First-principles data

LDA run on NiSi2–Si junction (type A, Co layer first, P fraction 1/3 in atomic layer 0, doping density N = 3 × 10²⁰ cm⁻³) finished: electron barrier = 0.291 eV, work of separation = 2.62 J/m², Fermi level's depth in the slab's own bands = 0.00 eV, log10 of the p-type contact resistivity = -8.98 Ω cm²